{"compound": "AlZn3", "space_group": "R-3m, No. 166", "method": "PBEsol", "Drude plasma energy (mean over directions) [eV]": 10.06, "Drude plasma energy (in the basal plane) [eV]": 10.22, "Drude plasma energy (along c) [eV]": 9.737, "resistivity times mean free path, ρλ (mean over directions) [10⁻¹⁶ Ω m²]": 7.019, "resistivity times mean free path, ρλ (in the basal plane) [10⁻¹⁶ Ω m²]": 6.775, "resistivity times mean free path, ρλ (along c) [10⁻¹⁶ Ω m²]": 7.562}
{"compound": "Ba2BiNbO6", "space_group": "R-3", "system": "+1% biaxial strain in the (0001) plane", "method": "r2SCAN", "lattice constant a [Å]": 6.156, "lattice constant c [Å]": 14.57, "density [g/cm³]": 7.005, "mean distance to the nearest neighbour [Å]": 2.188, "shortest distance from O to its first shell of neighbours [Å]": 2.003, "longest distance from O to its first shell of neighbours [Å]": 2.003}
{"compound": "NiLi2O2", "space_group": "R-3m, No. 166", "method": "PBEsol+DMFT", "largest lasting moment of a d shell in the paramagnet [μB]": 1.879, "largest instantaneous moment of a d shell [μB]": 1.910}
{"compound": "SiN", "space_group": "Pnnm", "method": "HSE06", "calculated smallest direct gap [eV]": 3.365}